r²SCAN predicts that Rh₂ZnGa in P4/mmm, tetragonal (remark: without LO-TO splitting) has a highest-frequency Γ mode without LO–TO splitting of 236 1/cm.
HSE06 predicts that Ba₂SeS₂ in C2/m, monoclinic (remark: doubtful: it includes the strain energy of another functional's geometry) has an energy relative to the composition-weighted average of Ba₂Se₃ and Ba₂S₃ in their P1̄ forms of -42.98 meV per atom.
vdW-DF2 predicts that Ge₁₃C in I4̄m2, tetragonal has an enthalpy of formation of 0.2 eV/atom.
PBEsol predicts that K2ThCu2S4 in C2/m (+0.5% biaxial strain in the (100) plane) has an energy relative to the unstrained structure of 0.297 meV per atom and a mean in-plane normal stress in the tension-positive convention of 0.421 GPa.
MACE-MPA-0 (machine-learned potential) predicts that BaIrRhO6 in P312 has a lowest ω_opt(Γ) (< 0 if imaginary) of 78.64 1/cm.
PBEsol predicts that Mg2Zn4S2Te3Se in C2 has an enthalpy of formation of -0.7 eV/atom.
PBEsol predicts that CaLa₂Ga₃ in P4/mmm, tetragonal has a near-Fermi-level density of states (DOS, window half-width ≈ 0.2 eV) of 0.812 states/eV per atom, a Hill-averaged shear modulus GH of 25.84 GPa, a Young's modulus (Voigt–Reuss–Hill average) of 66.32 GPa, a C11 of 67.37 GPa, a C12 of 37.41 GPa and a C13 of 44.98 GPa.
PET-OMat-S (machine-learned potential) predicts that AuCdCuZn in F4̄3m, cubic has a Hill-averaged shear modulus GH of 19.17 GPa, a Young's modulus (Voigt–Reuss–Hill average) of 54.14 GPa, a C11 of 106.1 GPa, a C12 of 100.9 GPa, a C44 of 52.20 GPa and a Voigt-Reuss-Hill Poisson ratio ν_VRH of 0.412.
r²SCAN+rVV10 predicts that V₃Cr in Fm3̄m, cubic has a volume of 13 Å³/atom.
LDA predicts that BaCuP in P6̄m2, hexagonal has a Hill-averaged shear modulus GH of 42.31 GPa, a Young's modulus (Voigt–Reuss–Hill average) of 106.2 GPa, a C11 of 137.7 GPa, a C12 of 44.31 GPa, a C13 of 42.09 GPa and a C33 of 118.7 GPa.
HSE06 gives AgGa₃P₂Se₂ in P4̄m2, tetragonal a theoretical direct gap Eg,dir of 1.637 eV.
SCAN+rVV10 gives TiRuPtCu in Pmmm, orthorhombic a volume of 13 Å³/atom.
SOGGA predicts that Ca2H3Br in P-3m1 has an enthalpy of formation of -1.0 eV/atom.
DD-RSH-CAM gives Ca2SnF8 in C2/m (+2.25% shear strain between [010] and [001]) a theoretical energy band gap of 11.4 eV.
HSE06 predicts that LiNi₂P₂ in Fmmm, orthorhombic has a theoretical energy band gap of 0.0 eV.
TM predicts that Ru₃Al in Fm3̄m, cubic (using the Fe₃Al cell parameters) has a near-Fermi-level density of states (DOS, window half-width ≈ 0.2 eV) of 0.953 states/eV per atom and an avg. Fermi velocity vF of 2.235 10⁵ m/s.